Computed values

Task: estimate the N12 result for the (10-10) surface of Ga3PtSr3Ge2 in P-62m (18.6 Å film).
Answer: electronic DOS in a window of about ±0.2 eV centered on the Fermi energy 0.516 states/eV per atom

Task: estimate the DFT (r2SCAN) result for the (10-10) surface of SrAu2In in P63/mmc (8.3 Å film).
Answer: electronic DOS in a window of about ±0.2 eV centered on the Fermi energy 0.594 states/eV per atom